{"formula": "gas-phase ion-pair formation e⁻ + BiPh → Bi⁺ + Ph⁻ + e⁻", "xc": "CCSD(T)//ωB97X-D3(BJ)", "remark": "not checked against measurements; an atom's spin-orbit lowering may be too small", "thermochemical onset at 0 K [eV]": 8.36}
{"formula": "low-density a-InGaZnO₄ model with ρ = 5.24 g·cm⁻³", "case": "H atom (of a hydroxyl; nearest O at 0.982 and 1.92 Å; its O has Ga at 1.84 Å (which has 4 O), Zn at 2.00 Å (4 O)) at interstitial H (charge +1; as a hydroxyl; nearest metals Ga at 2.3 Å, Zn at 2.6 Å, Zn at 2.8 Å, Ga at 3.3 Å and In at 3.5 Å)", "xc": "HSE06 on r2SCAN geometries", "remark": "such values missed their lab check, which had only other elements; a learned potential made the glass", "²H quadrupole coupling constant C_Q [MHz]": 0.244, "quadrupole asymmetry parameter η": 0.11}
{"formula": "Pca2₁ HfO₂ with 3.12% Ba on cation sites, compensated by vacancies on 1.56% of O sites", "case": "epitaxially strained to the (001) plane of the polar phase at +3% biaxial strain, in its own lowest-energy orientation, single Hf₃₁BaO₆₃ SQS", "xc": "PBEsol", "remark": "not checked against measurements", "energy above the polar Pca2_1 film [meV per formula unit]": -26.1}
{"formula": "appearance of Cl⁺ from gaseous GeFCl under electron impact (co-products: GeF + 2 e⁻)", "xc": "PBE0-D3(BJ)//ωB97X-D3(BJ)", "remark": "not checked against measurements", "thermochemical onset at 0 K [eV]": 17.19}